rev-vdW-DF2 run on reaction Hf(CpH)(NH2)Cl* → Hf(CpH)Cl* + NH2* on Hf/N-terminated HfN(100) finished: Hf–N distance in the transition state, breaking bond = 3.19 Å, rigid-slab imaginary frequency at the first-order saddle point, given as a positive number = 205 cm⁻¹, net Bader charge of the adsorbate at the transition state = -0.92 e, zero-point energy correction to the forward activation energy = 0.00 eV